formula & functional & remark & theoretical band gap E$_{g}$ [eV] \\
\hline
Σ13 (510)[001] symmetric tilt grain boundary in diamond-cubic Si & PBEsol & from thin grains and few k-points, so it can be tenths of an eV off; a lower structure may exist & 0.82 \\